[DFT (r2SCAN)] YIrPtSi2 [P4/nmm]: lightness (L*) = 74, color coordinate a* = 0.00, CIELAB b* = 3, C* = 3
[DFT (r2SCAN)] Ca2Ir3CuSi4 [P-4m2]: lightness (L*) = 83, color coordinate a* = 4, CIELAB b* = 18, C* = 18
[DFT (r2SCAN)] Sc6SbP2Se3 [C2/m]: lightness (L*) = 62, color coordinate a* = 0.00, CIELAB b* = -3, C* = 3
[DFT (r2SCAN)] MgPtAu [Cmcm]: lightness (L*) = 82, color coordinate a* = 0.00, CIELAB b* = 7, C* = 7